compound; space group; case; functional; remark; highest Γ-point phonon frequency [cm⁻¹]
MoAs₂; C2/m; pressure: 10 GPa; PET-OMAD-S (machine-learned potential); without LO-TO splitting; 336
beta-C₂H₂O₄; -; -; r2SCAN+D3(BJ); without LO-TO splitting; 2889
ScAs₃Se₆; R3m; lattice parameters set to ScSb₃Se₆ values; PET-OMat-S+D3(BJ) (machine-learned potential); without LO-TO splitting; 264
Ba₂CuNiO₄; C2/m; (001) in-plane biaxial strain of -3%, no out-of-plane cell relaxation; r²SCAN; without LO-TO splitting; 595
Cd₇S₄TeSe₂; Cm; -; HSE06; without LO-TO splitting; 285
BaNbSbO6; Cm; -; GGA-PBEsol; without LO-TO splitting; 822
Sc2PSb; P4/mmm; -; GGA-PBEsol; without LO-TO splitting; 296
TaAu; Pmmn; -; r²SCAN; without LO-TO splitting; 176
Ta₂AuAl; I4/mmm; -; EAM (force field); "doubtful: it relaxed to a cell whose proportions differ from the given one's by over 8%; without LO-TO splitting"; 256
Mo₂RuIr₅Al₄; I4/mmm; -; r²SCAN; without LO-TO splitting; 398
TiNbGaAl; Pmmm; (100) in-plane biaxial strain of +2%, no out-of-plane cell relaxation; HSE06; without LO-TO splitting; 307
BaCdAg2Zn; F222; -; SevenNet-l3i5 (machine-learned potential); without LO-TO splitting; 126